Calculated properties

We ran r²SCAN+rVV10 on TaC(100)/hexagonal Si$_3$N$_4$(10$\bar{1}$0) (remark: this method failed a lab check: work of separation) and found that its work of separation (WoS) is 1.85 J/m^2.